DFT results

formula & space group & functional & result \\
\hline
BaRu$_{2}$Xe$_{5}$F$_{22}$ & Fmmm & r2SCAN & electrons per atom (filled shells, Ba 5p) 6.0; band centre from the valence band top (filled shells, Ba 5p) -9.71 eV; electrons per atom (filled shells, Ru 4d) 5.2; band centre from the valence band top (filled shells, Ru 4d) -4.24 eV; electrons per atom (filled shells, Xe 5p) 4.6; band centre from the valence band top (filled shells, Xe 5p) -2.53 eV \\
Sc3PTe2 & C2/c & r2SCAN & electrons per atom (filled shells, Sc 3d) 1.9; band centre from the Fermi level (filled shells, Sc 3d) -2.85 eV; electrons per atom (filled shells, P 3p) 4.1; band centre from the Fermi level (filled shells, P 3p) -3.52 eV; electrons per atom (filled shells, Te 5s) 1.7; band centre from the Fermi level (filled shells, Te 5s) -12.60 eV \\
BaPb2(CO3)2F2 & R-3m & r²SCAN+rVV10 & electrons per atom (filled shells, C 2p) 1.4; band centre from the valence band top (filled shells, C 2p) -5.84 eV; electrons per atom (filled shells, O 2p) 4.8; band centre from the valence band top (filled shells, O 2p) -3.14 eV; electrons per atom (filled shells, F 2p) 5.7; band centre from the valence band top (filled shells, F 2p) -2.56 eV \\
Tl3(B12H12)Cl & R-3m & r2SCAN & electrons per atom (filled shells, Tl 6s) 2.0; band centre from the valence band top (filled shells, Tl 6s) -2.74 eV; electrons per atom (filled shells, Tl 6p) 0.4; electrons per atom (filled shells, B 2p) 2.4; electrons per atom (filled shells, H 1s) 0.9; band centre from the valence band top (filled shells, H 1s) -3.12 eV \\
Ba$_{2}$Pd$_{2}$Ga & Immm & r2SCAN & electrons per atom (filled shells, Ga 4p) 2.6; band centre from the Fermi level (filled shells, Ga 4p) -1.94 eV \\
Ba$_{4}$Sr$_{2}$Ca$_{5}$ & Pbam & r2SCAN & electrons per atom (filled shells, Ba 5p) 6.0; band centre from the Fermi level (filled shells, Ba 5p) -14.60 eV \\
YScH2Br4 & P-6m2 & r²SCAN+rVV10 & electrons per atom (filled shells, Y 4d) 1.9; electrons per atom (filled shells, Sc 3d) 1.7; electrons per atom (filled shells, H 1s) 1.2; band centre from the valence band top (filled shells, H 1s) -2.81 eV; electrons per atom (filled shells, Br 4p) 5.3; band centre from the valence band top (filled shells, Br 4p) -2.44 eV \\
CrH$_{2}$ (chromium dihydride) & I4/mmm & r2SCAN & electrons per atom (filled shells, Cr 3d) 5.1; band centre from the Fermi level (filled shells, Cr 3d) -2.65 eV; electrons per atom (filled shells, H 1s) 1.2; band centre from the Fermi level (filled shells, H 1s) -6.91 eV \\
BaTeO$_{3}$ (barium tellurite) & P2$_{1}$/m & r2SCAN & electrons per atom (filled shells, Ba 5p) 5.9; band centre from the valence band top (filled shells, Ba 5p) -10.68 eV; electrons per atom (filled shells, Te 5s) 1.2; band centre from the valence band top (filled shells, Te 5s) -7.98 eV; electrons per atom (filled shells, Te 5p) 2.0; band centre from the valence band top (filled shells, Te 5p) -3.98 eV \\
Cu2Si & Cm & r2SCAN & electrons per atom (filled shells, Cu 3d) 9.7; band centre from the Fermi level (filled shells, Cu 3d) -3.97 eV; electrons per atom (filled shells, Si 3p) 3.2; band centre from the Fermi level (filled shells, Si 3p) -4.95 eV \\
C$_{14}$H$_{14}$N$_{4}$O$_{6}$ & P-1 & r²SCAN+rVV10 & electrons per atom (filled shells, N 2p) 2.6; band centre from the valence band top (filled shells, N 2p) -5.38 eV \\
YMg5Ir & Cmcm & r2SCAN & electrons per atom (filled shells, Y 4d) 2.5; band centre from the Fermi level (filled shells, Y 4d) -2.14 eV; electrons per atom (filled shells, Ir 5d) 8.6; band centre from the Fermi level (filled shells, Ir 5d) -2.45 eV \\
MgHfAgAu & F-43m & r2SCAN & electrons per atom (filled shells, Hf 5d) 3.4; band centre from the Fermi level (filled shells, Hf 5d) -2.36 eV; electrons per atom (filled shells, Ag 4d) 9.7; band centre from the Fermi level (filled shells, Ag 4d) -5.49 eV; electrons per atom (filled shells, Au 5d) 9.6; band centre from the Fermi level (filled shells, Au 5d) -5.31 eV \\
Y2Ni4Zn5 & Fmmm & r2SCAN & electrons per atom (filled shells, Y 4d) 2.4; band centre from the Fermi level (filled shells, Y 4d) -2.26 eV; electrons per atom (filled shells, Ni 3d) 9.0; band centre from the Fermi level (filled shells, Ni 3d) -1.60 eV; electrons per atom (filled shells, Zn 3d) 10; band centre from the Fermi level (filled shells, Zn 3d) -7.39 eV \\
La4PNSe2 & P2/m & r²SCAN+rVV10 & electrons per atom (filled shells, N 2p) 4.0; band centre from the Fermi level (filled shells, N 2p) -2.59 eV; electrons per atom (filled shells, Se 4p) 4.5; band centre from the Fermi level (filled shells, Se 4p) -3.84 eV \\
LaFeB & P4/nmm & r²SCAN+rVV10 & electrons per atom (filled shells, La 5d) 2.2; band centre from the Fermi level (filled shells, La 5d) -1.85 eV; electrons per atom (filled shells, La 4f) 0.2; band centre from the Fermi level (filled shells, La 4f) -1.50 eV; electrons per atom (filled shells, Fe 3d) 6.7; band centre from the Fermi level (filled shells, Fe 3d) -2.69 eV \\
La2NiPt3Sb4 & P-4m2 & r2SCAN & electrons per atom (filled shells, La 5d) 2.2; band centre from the Fermi level (filled shells, La 5d) -2.68 eV; electrons per atom (filled shells, La 4f) 0.2; band centre from the Fermi level (filled shells, La 4f) -1.79 eV; electrons per atom (filled shells, Ni 3d) 9.0; band centre from the Fermi level (filled shells, Ni 3d) -1.50 eV \\
La$_{3}$Ni$_{7}$B$_{2}$ & R-3m & r2SCAN & electrons per atom (filled shells, La 5d) 2.5; band centre from the Fermi level (filled shells, La 5d) -2.78 eV; electrons per atom (filled shells, La 4f) 0.3; band centre from the Fermi level (filled shells, La 4f) -2.02 eV; electrons per atom (filled shells, Ni 3d) 8.8; band centre from the Fermi level (filled shells, Ni 3d) -2.27 eV \\
C$_{14}$H$_{18}$Br$_{2}$N$_{2}$Pd & P-1 & r²SCAN+rVV10 & electrons per atom (filled shells, N 2p) 3.6; band centre from the valence band top (filled shells, N 2p) -5.39 eV; electrons per atom (filled shells, H 1s) 0.7; band centre from the valence band top (filled shells, H 1s) -5.31 eV; electrons per atom (filled shells, Pd 4d) 8.8; band centre from the valence band top (filled shells, Pd 4d) -1.50 eV \\
Y$_{8}$AgGe$_{3}$Te$_{4}$ & R-3m & r²SCAN+rVV10 & electrons per atom (filled shells, Y 4d) 2.0; band centre from the Fermi level (filled shells, Y 4d) -2.54 eV; electrons per atom (filled shells, Ag 4d) 9.7; band centre from the Fermi level (filled shells, Ag 4d) -5.56 eV; electrons per atom (filled shells, Ge 4s) 1.4; band centre from the Fermi level (filled shells, Ge 4s) -8.11 eV \\
Ag8In2Ga & C2/m & r2SCAN & electrons per atom (filled shells, Ga 4s) 1.5; band centre from the Fermi level (filled shells, Ga 4s) -6.35 eV; electrons per atom (filled shells, Ga 4p) 2.6; band centre from the Fermi level (filled shells, Ga 4p) -3.25 eV \\
AgPdF4 & I4/mcm & r2SCAN & electrons per atom (filled shells, Ag 4d) 9.8; band centre from the Fermi level (filled shells, Ag 4d) -1.01 eV; electrons per atom (filled shells, Pd 4d) 8.0; band centre from the Fermi level (filled shells, Pd 4d) -2.90 eV; electrons per atom (filled shells, F 2p) 5.6; band centre from the Fermi level (filled shells, F 2p) -4.28 eV \\
Ba(OH)$_{2}$·3H$_{2}$O & Pnma & r²SCAN+rVV10 & electrons per atom (filled shells, Ba 5p) 5.9; band centre from the valence band top (filled shells, Ba 5p) -9.86 eV; electrons per atom (filled shells, O 2p) 5.1; band centre from the valence band top (filled shells, O 2p) -2.52 eV; electrons per atom (filled shells, H 1s) 0.4; band centre from the valence band top (filled shells, H 1s) -5.76 eV \\
Li3YNp2Se6 & C2/m & r2SCAN & electrons per atom (filled shells, Y 4d) 1.8; electrons per atom (filled shells, Np 6d) 2.0; electrons per atom (filled shells, Np 5f) 4.2; band centre from the valence band top (filled shells, Np 5f) -0.81 eV; electrons per atom (filled shells, Se 4p) 4.8; band centre from the valence band top (filled shells, Se 4p) -3.07 eV \\
NaAlSe$_{2}$ & I4/mcm & r2SCAN & electrons per atom (filled shells, Al 3p) 1.7; electrons per atom (filled shells, Se 4p) 4.8; band centre from the valence band top (filled shells, Se 4p) -1.96 eV \\
Bi2NiTiO6 & P21/c & r²SCAN+U & electrons per atom (filled shells, Bi 6s) 1.8; band centre from the valence band top (filled shells, Bi 6s) -8.39 eV; electrons per atom (filled shells, Bi 6p) 1.2; band centre from the valence band top (filled shells, Bi 6p) -4.21 eV; electrons per atom (filled shells, Ni 3d) 8.2; band centre from the valence band top (filled shells, Ni 3d) -3.01 eV \\
La$_{2}$Pd$_{3}$Sn$_{4}$Ge & P-4m2 & r2SCAN & electrons per atom (filled shells, Ge 4p) 2.7; band centre from the Fermi level (filled shells, Ge 4p) -3.85 eV \\
NiCo2MnTe6 & R3 & r2SCAN & electrons per atom (filled shells, Ni 3d) 8.8; band centre from the Fermi level (filled shells, Ni 3d) -2.49 eV; electrons per atom (filled shells, Co 3d) 7.9; band centre from the Fermi level (filled shells, Co 3d) -1.80 eV; electrons per atom (filled shells, Mn 3d) 5.5; band centre from the Fermi level (filled shells, Mn 3d) -3.44 eV \\
Co$_{2}$NiGa & Cmcm & r2SCAN & electrons per atom (filled shells, Ga 4p) 2.7; band centre from the Fermi level (filled shells, Ga 4p) -4.17 eV \\
Hf$_{3}$Ni$_{7}$As$_{4}$ & C2/m & r2SCAN & electrons per atom (filled shells, As 4p) 3.9; band centre from the Fermi level (filled shells, As 4p) -5.28 eV \\
C32H32CuN2O10 & P-1 & r²SCAN+rVV10 & electrons per atom (filled shells, C 2p) 2.7; band centre from the valence band top (filled shells, C 2p) -5.19 eV; electrons per atom (filled shells, O 2p) 4.7; band centre from the valence band top (filled shells, O 2p) -4.08 eV \\
LiInSnCl$_{6}$ & P-31c & r²SCAN+rVV10 & electrons per atom (filled shells, Cl 3p) 5.5; band centre from the valence band top (filled shells, Cl 3p) -2.56 eV \\